amorphous-phase In2O3, reaction In-O + H2 → In-H + H-O of one molecule with one In-O bond, one representative bond of length 2.23 Å between the attacked In (bound to 6 O) and the departing O (bound to 4 In, at 101°, 103° and 114° to the bond); rev-vdW-DF2 on r2SCAN+rVV10 geometries (remark: barely checked against measurements; a learned potential made the glass; other bonds change too; probably about 0.2 eV too low, to judge by coupled cluster on molecules; the search is unsure in glasses with a metal; reducing the cations instead may be far more favourable); reaction barrier measured from the molecule's most stable state beside the bond 0.54 eV
aqueous cleavage of the Si-N bond of Si(OSi(OH)3)(OH)2-NHSiH3 (a cluster model of nitride with silica on it) by water (helped by NH3), microsolvated by 3 extra waters, 1 mol/L etchant, associative route; B3LYP-D4/C-PCM (remark: this method missed its lab check; ωB97M-V's Si-N barriers are far below those from measured etch rates); Gibbs free energy rise ΔG (25 °C, between the two barrier-defining points of ωB97M-V) 55.2 kJ/mol
fluorine-terminated m-ZrO2(-111) with a F surface density of 18.0 nm⁻², ligand transfer F* + AlCl(CH3)2 → Cl* + AlF(CH3)2, which hands Cl to a top Zr atom (originally bonded to 5 F and 3 O; already with 2 Cl in place of as many F), cell area 1.33 nm²; RPBE//r2SCAN+rVV10 (remark: not checked against measurements; the starting surface has a lower form; the surface is metastable, as it has a lower form); E_ads before reaction (negative = bound) 0.00 eV; E(adsorbed products) − E(separated reactants) 0.38 eV
SiH4* → SiH3* + H* on tetragonal WSi2(112), Si-terminated, 4.0 N(CH3)2 nm⁻² precoverage, A = 1.24 nm²; harmonic transition-state theory on RPBE//rev-vdW-DF2; log10 of the backward rate constant in site⁻¹ s⁻¹ at 300 °C and unit coverages 0.2; log10 of the reactive sticking probability at 300 °C, assuming no blocking by the layer -16.0
clean aluminum (111) surface, ordered monolayer of the sulfonic acid C6H6O3S (R-SO3H → RSO3* + ½ H2, R = phenyl), 2-molecule cell, 4.15 molecules/nm²; optB88-vdW on rev-vdW-DF2 geometries (remark: not checked against measurements; a thicker slab binds a little more weakly); reaction energy per molecule relative to the uncoated surface and gas-phase molecules (negative = favorable) -2.54 eV
low-density amorphous structure of InGaZnO4 at 4.75 grams per cubic centimetre, Ga atom (bonded to 4 O; 3.90 Å from the defect) at interstitial H (charge -1; as a hydroxyl; nearest metals In at 2.5 Å, Zn at 2.7 Å, Zn at 2.7 Å, In at 3.6 Å and Ga at 3.6 Å); r²SCAN (remark: not checked against measurements; a learned potential made the glass; metals trap two of the electrons, and in HSE06 such forms are almost never as stable as charge +1; without the cell's charged background, about 0.2 eV higher per unit of positive charge; with the core hole its sign may differ); initial-state Ga 1s core-level shift (CLS) from the mean Ga binding energy in the defect-free film 0.23 eV; Ga 1s BE shift (initial state only, same atom, defective minus pristine) -0.03 eV
unsupported 6-cation-layer (001) slab cleaved from ferroelectric o-HfO2 (Pca21), polar c axis, -3% in-plane biaxial strain, 1 OH⁻ on the P+ face and 1 H⁺ on the P− face per 25 Å²; one-shot HSE06 on r2SCAN+rVV10 orbitals and geometries (remark: not checked against measurements; rough, as the bare film leaves this phase); total-energy change per pair of compensating surface charges, relative to the bare film, with H2O consumed (negative if favored) 0.198 eV
neutral Ti–O bond hydrolysis in Ti(OH)F2–OTi(OH)3 (TiO2 cluster model) in water, 3 extra explicit H2O, pure water, hydrolysis reaction; PBE0-D3(BJ)/SMD//B3LYP-D4 (remark: this method missed its lab check; includes the metal's uptake of water; the metal may hold too few waters; forms with a further bridge, which can be much lower, were left out); Gibbs free energy of association of the separated reactants into the reactant complex at 25 °C -5.3 kJ/mol; activation free energy ΔG‡ for breaking the Ti-O bond at 25 °C (referenced to infinitely separated reactants) 25.8 kJ/mol; relative Gibbs energy of the post-reaction complex (25 °C, separated reactants as zero) 11.6 kJ/mol
BN (F-43m), Mg on B's site next to Mg on B's site, in its lowest form at each charge; HSE (remark: not checked against measurements); P_min (q = 0), lowest principal value of the elastic dipole tensor P_ij (P > 0 for expansion) 38.1 eV; intermediate principal elastic dipole component, charge 0 (sign convention: positive = expansive) 53.1 eV; maximum eigenvalue of the elastic dipole tensor P_ij for q = 0 (positive = expansive) 58.6 eV
adsorbate-free Si(111) (2×2) surface with adatoms and rest atoms, O atom (in CO; bonded to C) of reacted CO (inserted into a surface Si-Si bond), coverage 0.65 × 10¹⁴ cm⁻²; PBEsol ΔSCF on r2SCAN+rVV10 geometries (remark: the real surface's full reconstruction is left out; other products may be lower; less sure, as electrons probably drifted into a level that the hole pulls down); binding energy E_b of the oxygen 1s level with respect to the vacuum level of the surface without adsorbates (calibrated to one measured line) 535.92 eV
transfer of one hydrogen atom from Co(CH2CHCH2)(CO)3* to the surface, leaving Co(CH2CHCH)(CO)3*, on CoSi(100) (Co/Si-terminated, 2.6 preadsorbed N(CH3)2/nm²), A = 1.56 nm²; rev-vdW-DF2 (remark: this method missed its lab check on clean surfaces' barriers; an adsorbed state may be short-lived); barrier height from the adsorbed reactant to the transition state 0.34 eV
the gas-phase ligand exchange Ir(Me-amd)(CO)2 + AlH3 → IrH(CO)2 + AlH2(Me-amd), Me-amd: N,N'-dimethylacetamidinate; PBE0-D3(BJ)//ωB97X-D3(BJ) (remark: not checked against measurements); ΔH_r(T = 298 K) -22.3 kJ/mol